Relaxed structures from a DFT study of these cases:
- an N vacancy with added H near the interface of SiO2 on the polar faces of GaN
- an N vacancy near the interface of SiO2 on the polar faces of GaN

They can include metastable forms and reference structures, such as a clean host or a free molecule. Learned potentials proposed many of the starting structures, and made any amorphous part.

A periodic cell (Ga79H7N74O73Si33, charge +1, net moment 1 μB), relaxed in r2SCAN:
266
Lattice="11.4786 0 0 -0.4415 11.4701 0 0.483 -0.349 25.1699" pbc="T T T"
N 2.301 8.886 0.429
N 8.461 7.24 0.51
N 4.599 11.153 0.589
N 9.384 4.221 0.698
N 6.252 4.923 0.738
N 3.224 5.774 0.713
N 0.117 6.517 0.715
N 5.414 8.053 0.679
N 1.894 0.501 0.846
N 1.016 3.512 0.843
N 10.715 9.603 0.823
N 7.728 10.392 0.835
N 10.32 1.226 0.9
N 7.202 1.965 0.884
N 4.115 2.767 0.958
Ga 10.257 7.775 1.243
Ga 4.075 9.389 1.199
Ga 3.728 0.925 1.328
Ga 8.017 5.47 1.258
Ga 1.881 7.101 1.251
Ga 7.201 8.588 1.314
Ga 1.034 10.13 1.31
Ga 6.763 0.152 1.363
Ga 8.982 2.469 1.422
Ga 2.768 4.039 1.431
Ga 11.126 4.778 1.354
Ga 5.001 6.244 1.359
Ga 0.57 1.747 1.486
Ga 5.887 3.227 1.51
Ga 9.46 10.928 1.482
N 1.905 7.089 3.24
N 10.261 7.82 3.241
N 4.102 9.36 3.209
N 6.764 0.164 3.332
N 3.695 0.935 3.317
N 11.157 4.768 3.318
N 8.07 5.538 3.257
N 4.995 6.3 3.307
N 7.2 8.578 3.273
N 1.034 10.113 3.278
N 0.596 1.727 3.411
N 8.962 2.482 3.38
N 5.883 3.234 3.428
N 2.777 4.024 3.369
N 9.429 10.889 3.412
Ga 1.928 0.426 3.937
Ga 3.224 5.822 3.938
Ga 0.131 6.568 3.889
Ga 8.519 7.305 3.922
Ga 5.423 8.093 3.905
Ga 2.362 8.853 3.914
Ga 10.753 9.585 3.933
Ga 7.645 10.359 3.949
Ga 4.557 11.121 3.939
Ga 10.301 1.218 4.001
Ga 7.203 1.942 3.993
Ga 4.099 2.724 3.98
Ga 1.01 3.522 3.99
Ga 9.388 4.282 3.951
Ga 6.324 5.04 3.963
N 1.921 0.436 5.896
N 7.197 1.956 5.938
N 4.106 2.741 5.936
N 1.015 3.515 5.933
N 9.394 4.286 5.914
N 6.319 5.046 5.921
N 3.241 5.821 5.894
N 0.143 6.572 5.872
N 8.526 7.32 5.904
N 5.446 8.092 5.889
N 2.375 8.859 5.883
N 10.765 9.606 5.9
N 7.651 10.365 5.915
N 4.568 11.13 5.914
N 10.307 1.215 5.952
Ga 3.68 0.942 6.524
Ga 0.614 1.715 6.539
Ga 8.961 2.492 6.525
Ga 5.885 3.257 6.54
Ga 2.784 4.044 6.524
Ga 11.166 4.793 6.528
Ga 1.91 7.081 6.52
Ga 10.296 7.835 6.518
Ga 7.205 8.592 6.541
Ga 1.055 10.13 6.524
Ga 9.426 10.88 6.513
Ga 6.776 0.171 6.555
Ga 8.07 5.544 6.557
Ga 5 6.318 6.558
Ga 4.132 9.351 6.557
N 6.8 0.174 8.523
N 3.692 0.956 8.481
N 0.638 1.712 8.515
N 8.95 2.49 8.464
N 5.891 3.268 8.497
N 2.774 4.066 8.466
N 11.162 4.789 8.485
N 8.057 5.533 8.547
N 5.012 6.319 8.534
N 1.912 7.087 8.469
N 10.284 7.864 8.507
N 7.224 8.595 8.542
N 4.158 9.35 8.543
N 1.078 10.146 8.49
N 9.44 10.89 8.465
Ga 10.296 1.229 9.023
Ga 4.094 2.778 9.043
Ga 7.197 1.981 9.135
Ga 1.032 3.53 9.095
Ga 9.403 4.246 9.117
Ga 0.147 6.589 9.104
Ga 8.539 7.307 9.097
Ga 2.361 8.841 9.134
Ga 10.79 9.653 9.092
Ga 4.578 11.171 9.104
Ga 1.968 0.436 9.164
Ga 6.278 5.026 9.226
Ga 3.232 5.827 9.171
Ga 5.483 8.065 9.204
Ga 7.705 10.38 9.16
N 10.298 1.287 10.936
N 4.051 2.821 10.928
N 0.161 6.544 10.993
N 10.917 9.848 11.026
N 7.17 1.978 11.102
N 1.011 3.487 11.097
N 9.385 4.222 11.058
N 3.242 5.835 11.096
N 2.399 8.842 11.091
N 7.786 10.38 11.122
N 4.567 11.195 11.076
N 5.52 8.087 11.245
N 2.019 0.475 11.271
N 6.236 5.005 11.251
H 10.581 8.956 11.399
Ga 0.573 1.683 11.483
Ga 4.152 9.398 11.483
Ga 11.171 4.759 11.577
Ga 6.811 0.19 11.725
Ga 3.817 1.112 11.735
Ga 8.949 2.447 11.739
Ga 5.765 3.154 11.73
Ga 9.54 11.019 11.702
Ga 2.787 4.06 11.768
Ga 8.034 5.451 11.753
Ga 1.892 7.05 11.816
Ga 1.166 10.131 11.905
Ga 4.918 6.306 11.984
Ga 7.213 8.732 11.982
Ga 10.269 7.202 12.249
O 4.899 2.026 13.188
O 10.745 0.013 13.316
H 2.737 3.959 13.287
O 10.798 5.592 13.256
H 1.707 6.947 13.323
O 6.094 11.119 13.401
O 8.902 1.885 13.463
O 8.224 5.179 13.524
O 1.385 9.675 13.632
O 4.762 6.358 13.802
O 7.384 8.869 13.768
Si 9.723 0.786 14.336
Si 9.598 5.323 14.35
Si 6.954 10.282 14.482
Si 4.916 2.378 14.81
O 6.042 3.56 14.903
Si 2.294 9.438 14.937
O 3.417 10.623 14.936
O 8.269 11.131 14.933
O 3.115 8.04 14.951
Si 3.882 6.624 15.143
O 9.938 4.017 15.172
O 3.447 2.865 15.276
O 2.761 5.43 15.312
O 9.624 6.664 15.266
O 10.58 1.511 15.507
O 5.362 1.127 15.715
O 0.904 3.441 15.723
O 5.923 10.121 15.726
Si 2.435 3.963 15.926
Si 10.851 3.016 16.047
O 7.375 5.711 16.025
Si 4.596 11.025 15.982
Si 6.755 4.2 16.22
O 1.425 9.517 16.278
Si 8.514 6.829 16.437
O 4.751 6.699 16.548
O 8.167 8.409 16.625
O 7.844 3.16 16.79
O 10.413 9.841 16.872
O 5.582 4.358 17.326
O 2.631 4.03 17.503
Si 0.415 9.572 17.512
Si 8.939 9.563 17.494
O 4.072 10.783 17.485
O 10.319 3.128 17.587
O 7.988 10.856 17.707
Si 5.235 5.853 17.875
O 9.101 6.365 17.87
Si 8.768 3.066 18.133
O 0.465 8.159 18.324
O 0.852 10.789 18.508
O 6.584 6.342 18.683
O 8.482 1.697 18.918
Si 2.693 4.805 18.905
O 4.027 5.738 18.936
Si 4.755 -0.207 19.017
Si 7.899 0.197 19.027
O 9.29 9.09 19.009
O 6.308 0.192 19.134
O 8.336 4.274 19.135
O 1.404 5.76 19.104
Si 8.118 5.884 19.077
O 3.905 1.15 19.271
Si 0.953 7.242 19.572
O 2.768 3.611 19.968
O 3.898 10.031 20.001
Si 1.1 -0.198 20.055
O 2.248 7.941 20.239
Si 3.046 2.063 20.309
Si 9.354 10.023 20.346
O 1.591 1.316 20.353
O 8.021 10.93 20.363
O 10.575 11.079 20.408
O 8.58 6.556 20.464
O 11.214 7.044 20.644
Si 2.775 9.308 20.928
O 1.514 10.317 21.035
Si 9.76 7.301 21.292
O 9.49 8.89 21.472
O 3.925 2.194 21.659
O 5.344 0.059 22.31
O 3.21 8.919 22.451
Si 4.828 1.498 22.786
O 9.658 6.732 22.831
O 5.729 8.983 23.389
O 6.049 2.261 23.545
O 4.916 4.487 23.505
O 11.076 4.594 23.538
O 1.088 7.682 23.524
O 9.772 2.244 23.623
O 8.366 4.432 23.632
O 2.326 5.079 23.557
O 1.129 1.223 23.729
O 6.976 6.584 23.651
Ga 5.608 10.726 23.75
O 7.796 -0.225 23.793
O 4.282 6.934 23.796
Si 2.271 8.724 23.775
O 8.329 8.655 23.823
O 9.923 10.673 23.814
Ga 6.605 4.026 23.948
Ga 0.754 5.923 23.916
Si 8.53 7.068 23.938
O 1.648 10.233 23.868
O 3.711 1.057 23.951
Si 9.795 3.787 24.04
Ga 10.864 0.916 24.09
Si 3.778 5.41 24.082
Si 5.739 7.586 24.074
Si 8.455 10.191 24.23
Si 2.319 0.31 24.253
H 7.66 1.586 25.027
H 1.509 3.114 24.989
H 11.143 9.372 24.975
H 4.674 2.447 25.111

A periodic cell (Ga79H7N74O73Si33), relaxed in r2SCAN:
266
Lattice="11.4786 0 0 -0.4415 11.4701 0 0.483 -0.349 25.1699" pbc="T T T"
N 2.305 8.892 0.431
N 8.465 7.248 0.517
N 4.605 11.16 0.598
N 9.388 4.226 0.699
N 6.257 4.927 0.738
N 3.229 5.779 0.717
N 0.121 6.523 0.72
N 5.419 8.059 0.685
N 1.901 0.508 0.844
N 1.019 3.517 0.848
N 10.72 9.612 0.824
N 7.733 10.398 0.836
N 10.324 1.23 0.904
N 7.208 1.97 0.889
N 4.122 2.771 0.96
Ga 4.08 9.394 1.214
Ga 3.733 0.931 1.347
Ga 8.022 5.476 1.271
Ga 1.885 7.106 1.264
Ga 10.263 7.784 1.258
Ga 7.206 8.595 1.331
Ga 1.038 10.137 1.323
Ga 6.771 0.159 1.382
Ga 8.988 2.476 1.436
Ga 2.773 4.043 1.439
Ga 11.128 4.784 1.369
Ga 5.007 6.248 1.37
Ga 0.574 1.752 1.497
Ga 5.894 3.234 1.522
Ga 9.464 10.933 1.498
N 1.909 7.1 3.241
N 10.264 7.831 3.243
N 4.107 9.369 3.213
N 6.771 0.173 3.342
N 3.697 0.944 3.325
N 11.159 4.777 3.324
N 8.075 5.547 3.257
N 5.003 6.308 3.31
N 7.205 8.588 3.28
N 1.035 10.123 3.282
N 0.599 1.734 3.415
N 8.969 2.491 3.386
N 5.89 3.244 3.433
N 2.782 4.032 3.37
N 9.434 10.898 3.42
Ga 3.229 5.831 3.946
Ga 0.133 6.581 3.906
Ga 8.524 7.312 3.94
Ga 5.43 8.101 3.923
Ga 2.365 8.865 3.926
Ga 1.929 0.435 3.958
Ga 10.306 1.226 4.023
Ga 7.212 1.953 4.012
Ga 4.106 2.735 3.994
Ga 1.014 3.53 4.001
Ga 9.389 4.292 3.971
Ga 6.333 5.051 3.983
Ga 10.755 9.59 3.956
Ga 7.652 10.366 3.975
Ga 4.563 11.13 3.954
N 1.921 0.447 5.91
N 7.209 1.971 5.949
N 4.114 2.754 5.94
N 1.019 3.526 5.933
N 9.391 4.3 5.922
N 6.33 5.061 5.931
N 3.247 5.834 5.888
N 0.143 6.591 5.871
N 8.529 7.329 5.9
N 5.453 8.104 5.894
N 2.377 8.878 5.883
N 10.767 9.61 5.912
N 7.66 10.373 5.929
N 4.574 11.143 5.917
N 10.312 1.225 5.967
Ga 3.685 0.956 6.535
Ga 2.787 4.061 6.533
Ga 11.168 4.811 6.535
Ga 1.913 7.096 6.527
Ga 1.051 10.136 6.548
Ga 9.437 10.887 6.543
Ga 6.784 0.184 6.566
Ga 0.617 1.733 6.565
Ga 8.972 2.509 6.557
Ga 5.895 3.274 6.558
Ga 8.079 5.57 6.606
Ga 5.005 6.327 6.574
Ga 10.284 7.838 6.565
Ga 7.217 8.592 6.576
Ga 4.137 9.362 6.566
N 6.805 0.195 8.521
N 3.693 0.973 8.484
N 0.641 1.735 8.535
N 8.97 2.503 8.494
N 5.9 3.286 8.508
N 2.78 4.086 8.46
N 11.162 4.809 8.461
N 5.018 6.326 8.536
N 1.93 7.11 8.452
N 10.261 7.86 8.523
N 7.228 8.6 8.545
N 4.159 9.369 8.539
N 1.069 10.155 8.512
N 9.458 10.895 8.493
N 8.068 5.564 8.574
Ga 4.096 2.802 9.047
Ga 10.307 1.232 9.059
Ga 7.208 2 9.147
Ga 1.028 3.584 9.111
Ga 9.424 4.281 9.148
Ga 0.158 6.601 9.144
Ga 2.366 8.85 9.146
Ga 10.786 9.618 9.133
Ga 4.584 11.187 9.103
Ga 1.969 0.448 9.166
Ga 3.232 5.849 9.184
Ga 5.485 8.076 9.203
Ga 7.703 10.384 9.153
Ga 6.299 5.047 9.252
Ga 8.532 7.329 9.302
N 4.06 2.842 10.928
N 10.334 1.248 10.994
N 0.183 6.632 10.979
N 7.191 1.991 11.107
N 0.995 3.571 11.072
N 9.407 4.271 11.077
N 3.253 5.857 11.099
N 2.421 8.876 11.102
N 10.896 9.703 11.094
N 7.775 10.378 11.102
N 4.578 11.216 11.066
N 5.506 8.096 11.227
N 2.01 0.489 11.278
N 6.274 5.031 11.284
Ga 0.61 1.78 11.421
H 10.729 8.72 11.358
Ga 4.178 9.412 11.471
Ga 6.832 0.186 11.705
Ga 3.825 1.13 11.719
Ga 8.979 2.489 11.726
Ga 5.784 3.182 11.715
Ga 11.167 4.966 11.654
Ga 8.103 5.589 11.716
Ga 9.538 10.948 11.681
Ga 2.767 4.094 11.756
Ga 1.825 7.056 11.809
Ga 7.317 8.59 11.836
Ga 1.171 10.123 11.858
Ga 4.916 6.322 11.971
O 4.888 2.024 13.182
H 2.761 3.946 13.273
H 1.825 7.011 13.328
O 8.899 1.841 13.434
O 11.177 5.222 13.45
O 6.078 11.182 13.4
O 10.179 11.277 13.415
O 8.48 5.5 13.466
O 7.429 8.918 13.653
O 1.302 9.706 13.671
O 4.756 6.381 13.805
Si 9.845 5.329 14.312
Ga 10.514 9.133 14.285
Si 9.648 0.76 14.356
Si 6.917 10.267 14.417
Si 4.909 2.37 14.792
O 6.066 3.53 14.886
Si 2.29 9.436 14.939
O 3.376 10.64 14.923
O 3.109 8.052 15.006
O 8.191 11.126 15.001
Si 3.878 6.618 15.139
O 9.798 3.996 15.234
O 3.44 2.866 15.27
O 2.752 5.434 15.33
O 9.834 6.586 15.387
O 10.556 1.487 15.487
O 5.345 1.114 15.712
O 0.86 3.435 15.722
O 5.875 10.058 15.657
Si 2.399 3.953 15.898
Si 4.591 11.008 15.95
Si 10.795 3.012 16.024
O 7.455 5.641 16.021
Si 6.787 4.152 16.206
O 1.367 9.52 16.257
Si 8.621 6.715 16.446
O 4.764 6.689 16.544
O 8.228 8.304 16.612
O 7.801 3.062 16.826
O 10.394 9.8 16.839
O 5.594 4.338 17.291
O 2.607 3.992 17.482
Si 0.401 9.549 17.529
Si 8.915 9.49 17.494
O 4.077 10.746 17.459
O 10.3 3.064 17.592
O 7.935 10.755 17.716
Si 5.242 5.822 17.853
O 9.127 6.297 17.924
Si 8.756 2.996 18.141
O 0.469 8.136 18.322
O 0.804 10.778 18.511
O 6.587 6.292 18.689
O 8.494 1.614 18.924
Si 2.688 4.769 18.876
O 4.027 5.694 18.909
Si 4.735 -0.24 18.993
Si 7.876 0.131 19.029
O 9.343 9.066 19
O 6.287 0.155 19.142
O 1.402 5.73 19.088
Si 8.111 5.815 19.097
O 3.881 1.116 19.239
O 8.315 4.201 19.152
Si 0.949 7.202 19.571
O 2.754 3.578 19.947
O 3.865 10.005 19.982
Si 1.078 -0.221 20.072
O 2.244 7.9 20.239
Si 3.047 2.036 20.294
O 1.594 1.282 20.371
Si 9.354 9.986 20.351
O 7.997 10.852 20.359
O 10.553 11.069 20.428
O 8.57 6.495 20.485
O 11.205 7.002 20.634
Si 2.761 9.273 20.926
O 1.482 10.262 21.022
Si 9.754 7.254 21.298
O 9.492 8.845 21.463
O 3.952 2.174 21.623
O 5.337 0.043 22.325
O 3.207 8.898 22.443
Si 4.835 1.494 22.78
O 9.661 6.718 22.845
O 5.731 8.987 23.395
O 6.06 2.261 23.525
O 4.916 4.482 23.511
O 11.081 4.597 23.538
O 1.087 7.69 23.529
O 9.784 2.248 23.619
O 8.368 4.423 23.626
O 2.331 5.091 23.556
O 1.13 1.221 23.725
O 6.984 6.591 23.658
O 7.801 -0.224 23.788
O 4.293 6.933 23.798
Si 2.277 8.726 23.783
O 8.343 8.662 23.817
Ga 5.612 10.728 23.773
O 9.926 10.679 23.806
O 3.707 1.087 23.94
Ga 0.757 5.927 23.931
O 1.677 10.245 23.854
Si 9.8 3.789 24.045
Ga 6.608 4.024 23.957
Si 8.536 7.076 23.952
Ga 10.867 0.919 24.102
Si 3.783 5.413 24.091
Si 5.746 7.59 24.085
Si 8.461 10.197 24.235
Si 2.327 0.32 24.256
H 7.669 1.589 25.032
H 1.51 3.12 24.994
H 11.146 9.38 24.977
H 4.675 2.447 25.114

A periodic cell (Ga79H7N74O73Si33), relaxed in r2SCAN:
266
Lattice="11.4786 0 0 -0.4415 11.4701 0 0.483 -0.349 25.1699" pbc="T T T"
N 2.295 8.889 0.434
N 8.456 7.246 0.516
N 4.594 11.157 0.597
N 9.377 4.225 0.701
N 6.247 4.926 0.741
N 3.219 5.777 0.719
N 0.111 6.521 0.72
N 5.41 8.056 0.686
N 1.888 0.505 0.847
N 1.008 3.515 0.848
N 10.709 9.609 0.825
N 7.722 10.395 0.836
N 10.313 1.229 0.905
N 7.196 1.969 0.89
N 4.111 2.77 0.963
Ga 4.07 9.392 1.214
Ga 3.721 0.929 1.344
Ga 8.011 5.475 1.271
Ga 1.874 7.104 1.265
Ga 10.252 7.781 1.257
Ga 7.196 8.592 1.329
Ga 1.027 10.134 1.323
Ga 6.759 0.156 1.379
Ga 8.976 2.475 1.435
Ga 2.761 4.041 1.441
Ga 11.118 4.782 1.368
Ga 4.996 6.246 1.372
Ga 0.563 1.751 1.496
Ga 5.882 3.231 1.523
Ga 9.453 10.931 1.495
N 1.897 7.095 3.244
N 10.251 7.826 3.244
N 4.095 9.365 3.214
N 6.758 0.17 3.339
N 3.685 0.941 3.324
N 11.147 4.775 3.324
N 8.062 5.544 3.259
N 4.989 6.304 3.313
N 7.193 8.584 3.279
N 1.023 10.12 3.283
N 0.587 1.733 3.415
N 8.955 2.489 3.386
N 5.876 3.24 3.435
N 2.769 4.029 3.373
N 9.42 10.894 3.419
Ga 3.215 5.826 3.95
Ga 0.12 6.576 3.908
Ga 8.51 7.309 3.939
Ga 5.418 8.098 3.922
Ga 2.353 8.86 3.926
Ga 1.917 0.433 3.954
Ga 10.292 1.224 4.018
Ga 7.197 1.949 4.01
Ga 4.091 2.731 3.996
Ga 1 3.528 4.002
Ga 9.377 4.29 3.97
Ga 6.32 5.047 3.984
Ga 10.742 9.587 3.952
Ga 7.637 10.362 3.971
Ga 4.55 11.128 3.953
N 1.909 0.445 5.905
N 7.19 1.965 5.947
N 4.096 2.75 5.945
N 1.004 3.524 5.936
N 9.379 4.298 5.922
N 6.315 5.054 5.932
N 3.23 5.826 5.896
N 0.128 6.584 5.877
N 8.514 7.325 5.902
N 5.439 8.099 5.895
N 2.364 8.87 5.884
N 10.752 9.605 5.908
N 7.642 10.368 5.926
N 4.559 11.14 5.917
N 10.297 1.223 5.961
Ga 3.67 0.95 6.539
Ga 8.953 2.506 6.548
Ga 2.769 4.052 6.542
Ga 11.154 4.804 6.544
Ga 1.897 7.09 6.528
Ga 1.038 10.136 6.539
Ga 9.419 10.884 6.531
Ga 6.769 0.178 6.569
Ga 0.603 1.728 6.56
Ga 5.877 3.266 6.559
Ga 8.065 5.564 6.601
Ga 4.99 6.323 6.571
Ga 10.271 7.835 6.562
Ga 7.202 8.589 6.577
Ga 4.124 9.359 6.564
N 6.79 0.187 8.527
N 3.678 0.964 8.489
N 0.625 1.73 8.525
N 8.944 2.504 8.481
N 5.879 3.275 8.509
N 2.756 4.072 8.477
N 11.148 4.802 8.479
N 5 6.32 8.535
N 1.91 7.101 8.459
N 10.247 7.857 8.525
N 4.147 9.365 8.536
N 1.057 10.157 8.497
N 9.437 10.893 8.474
N 8.05 5.556 8.57
N 7.214 8.594 8.55
Ga 10.286 1.232 9.038
Ga 4.08 2.789 9.057
Ga 1.004 3.558 9.133
Ga 9.401 4.27 9.145
Ga 0.135 6.601 9.144
Ga 2.351 8.854 9.127
Ga 10.772 9.63 9.113
Ga 4.57 11.181 9.113
Ga 1.948 0.448 9.174
Ga 7.193 1.991 9.152
Ga 6.278 5.035 9.244
Ga 3.219 5.836 9.175
Ga 5.468 8.072 9.205
Ga 7.696 10.38 9.162
Ga 8.514 7.319 9.286
N 10.287 1.26 10.946
N 4.04 2.829 10.941
N 0.184 6.603 10.994
N 7.171 1.981 11.113
N 0.963 3.533 11.116
N 9.383 4.268 11.081
N 3.251 5.833 11.104
N 2.399 8.869 11.078
N 10.887 9.735 11.053
N 7.775 10.366 11.113
N 4.565 11.205 11.083
N 5.488 8.089 11.229
N 1.992 0.487 11.264
N 6.249 5.013 11.264
H 10.67 8.777 11.348
Ga 0.551 1.723 11.485
Ga 4.153 9.403 11.481
Ga 11.141 4.923 11.627
Ga 6.826 0.174 11.719
Ga 3.804 1.115 11.732
Ga 8.958 2.473 11.739
Ga 5.768 3.168 11.726
Ga 8.066 5.588 11.701
Ga 1.874 7.059 11.72
Ga 9.543 10.963 11.696
Ga 2.749 4.066 11.769
Ga 7.295 8.594 11.857
Ga 1.141 10.135 11.876
Ga 4.925 6.309 11.968
O 4.883 2.023 13.198
O 10.781 -0.01 13.297
H 2.73 3.96 13.291
H 1.68 7.053 13.277
O 11.014 5.435 13.427
O 6.118 11.184 13.42
O 8.932 1.864 13.458
O 8.33 5.33 13.472
Ga 11.109 7.628 13.506
O 1.482 9.752 13.62
O 7.387 8.87 13.664
O 4.763 6.34 13.798
Si 9.754 0.755 14.312
Si 9.679 5.259 14.329
Si 6.985 10.262 14.416
Si 4.919 2.371 14.81
O 6.058 3.547 14.901
O 3.13 8.04 14.944
Si 2.352 9.462 14.935
O 8.316 11.079 14.905
O 3.473 10.633 14.967
Si 3.892 6.617 15.131
O 9.822 3.93 15.192
O 3.45 2.869 15.288
O 2.75 5.442 15.317
O 9.737 6.558 15.344
O 10.603 1.468 15.505
O 5.383 1.138 15.742
O 0.872 3.46 15.705
O 5.981 10.107 15.698
Si 2.413 3.963 15.904
Si 10.826 2.986 16.03
O 7.42 5.668 16.034
Si 4.673 11.022 15.986
Si 6.77 4.168 16.223
O 1.439 9.5 16.257
O 4.767 6.693 16.539
Si 8.57 6.766 16.454
O 8.227 8.352 16.608
O 7.816 3.105 16.832
O 10.436 9.824 16.873
O 5.585 4.348 17.315
O 2.602 4.023 17.486
Si 8.959 9.527 17.482
Si 0.442 9.558 17.502
O 4.154 10.75 17.491
O 10.318 3.098 17.585
O 7.993 10.81 17.711
Si 5.243 5.841 17.862
O 9.119 6.327 17.909
Si 8.774 3.031 18.145
O 0.49 8.146 18.32
O 0.889 10.774 18.495
O 6.591 6.312 18.69
O 8.52 1.656 18.934
Si 2.697 4.79 18.887
O 4.027 5.727 18.915
Si 4.788 -0.234 19.024
Si 7.923 0.162 19.034
O 9.311 9.055 19
O 1.411 5.744 19.114
Si 8.119 5.846 19.098
O 6.335 0.181 19.172
O 8.339 4.235 19.156
O 3.921 1.116 19.267
Si 0.961 7.226 19.576
O 2.793 3.591 19.944
Si 1.123 -0.213 20.04
O 3.921 10.002 20.005
O 2.252 7.927 20.25
O 1.604 1.306 20.335
Si 3.065 2.045 20.293
Si 9.38 9.989 20.335
O 8.046 10.89 20.366
O 10.599 11.05 20.382
O 8.578 6.524 20.485
O 11.216 7.02 20.639
Si 2.79 9.293 20.935
O 1.538 10.313 21.028
Si 9.765 7.275 21.3
O 9.513 8.866 21.468
O 3.938 2.184 21.644
O 5.331 0.048 22.327
O 3.212 8.907 22.459
Si 4.827 1.495 22.79
O 9.661 6.725 22.845
O 5.729 8.984 23.398
O 6.051 2.26 23.539
O 4.908 4.481 23.513
O 11.073 4.596 23.541
O 1.084 7.687 23.528
O 9.773 2.248 23.622
O 8.36 4.426 23.629
O 2.323 5.087 23.559
O 1.122 1.222 23.728
O 6.977 6.589 23.659
O 7.791 -0.224 23.791
O 4.286 6.931 23.8
Si 2.269 8.726 23.785
O 8.336 8.661 23.815
Ga 5.603 10.725 23.771
O 9.918 10.679 23.811
O 3.7 1.078 23.95
Ga 0.75 5.926 23.93
Si 8.531 7.076 23.948
O 1.658 10.24 23.861
Si 9.79 3.789 24.046
Ga 6.6 4.024 23.96
Ga 10.858 0.919 24.102
Si 3.774 5.411 24.093
Si 5.739 7.587 24.086
Si 8.452 10.196 24.233
Si 2.316 0.317 24.258
H 7.654 1.589 25.033
H 1.501 3.119 24.994
H 11.137 9.378 24.978
H 4.665 2.448 25.117
